First-principles data

1. gaseous bis(trimethylsilyl)selenium (Se(SiMe3)2), Se atom (bonded to 2 Si), isolated molecule: RPBE ΔSCF on r2SCAN+rVV10 geometries (remark: its lab check passed, but lacked some of these elements; its calibration, in a metal, may not carry over) Se 3d5/2 ionization potential (IP, relative to vacuum, aligned to one experimental line) 59.68 eV
2. HfO₂(-111) (monoclinic, hydroxylated, 2.3 terminal OH nm⁻² + 2.3 bridging OH nm⁻²), Se atom (in HSe; bonded to H, and to Hf of the surface; accepting an H bond from O) of reacted H2Se (split into HSe (on Hf) and H (on O)), coverage 0.76 per nm²: PBEsol ΔSCF on r2SCAN+rVV10 geometries (remark: its lab check passed, but had no case like this; its calibration, in a metal, may not carry over; other products may be lower) Se 3d5/2 binding energy (referenced to the vacuum level of the adsorbate-free surface, calibrated to one measured line) 58.83 eV